{"compound": "CuInZrS3", "space_group": "Cmcm", "system": "mobile holes (h⁺)", "method": "r2SCAN + SOC", "remark": "The undoped crystal's own electrons and holes change the coefficient by 10 μV/K or more up to 10¹⁸ per cm³ at 600 K and up to 10¹⁹ at 900 K, and the second set's often at heavier doping and lower temperature too. Those values hang on the gap, and on giving electrons and holes the same relaxation time. r2SCAN usually makes a gap too narrow. HSE06 gives these bands a gap of 1.14 eV", "Seebeck coefficient S at T = 900 K and doping concentration 1e+18 cm⁻³ [μV K⁻¹]": 117, "Seebeck coefficient S at T = 900 K and doping concentration 1e+19 cm⁻³ [μV K⁻¹]": 393, "Seebeck coefficient S at T = 900 K and doping concentration 1e+20 cm⁻³ [μV K⁻¹]": 263, "Seebeck coefficient S at T = 900 K and doping concentration 1e+21 cm⁻³ [μV K⁻¹]": 113}
{"compound": "YBiV2O8", "space_group": "I-4m2", "system": "holes", "method": "HSE06 + SOC", "Seebeck coefficient S at T = 600 K and doping concentration 1e+18 cm⁻³ [μV K⁻¹]": 677, "Seebeck coefficient S at T = 600 K and doping concentration 1e+19 cm⁻³ [μV K⁻¹]": 479, "Seebeck coefficient S at T = 600 K and doping concentration 1e+20 cm⁻³ [μV K⁻¹]": 285, "Seebeck coefficient S at T = 600 K and doping concentration 1e+21 cm⁻³ [μV K⁻¹]": 113}
{"compound": "Ge2TeS2", "space_group": "Cc", "system": "holes", "method": "HSE06 + SOC", "Seebeck coefficient S at T = 300 K and doping concentration 1e+18 cm⁻³ [μV K⁻¹]": 525, "Seebeck coefficient S at T = 300 K and doping concentration 1e+19 cm⁻³ [μV K⁻¹]": 329, "Seebeck coefficient S at T = 300 K and doping concentration 1e+20 cm⁻³ [μV K⁻¹]": 156, "Seebeck coefficient S at T = 300 K and doping concentration 1e+21 cm⁻³ [μV K⁻¹]": 60}
{"compound": "Zr2Ru3Sb2", "space_group": "R3m", "method": "DFT (r2SCAN)", "largest longitudinal component of the piezoelectric stress tensor in any direction [C/m²]": 0.36, "maximum d33 over all directions [pC/N]": 2.2, "largest shear piezoelectric strain coefficient [pC/N]": 4.3, "magnitude of the hydrostatic piezoelectric strain constant [pC/N]": 0.4, "effective g33 along the optimum direction [mV m/N]": 5.4, "highest electromechanical coupling constant K² (thickness mode) [%]": 0.1}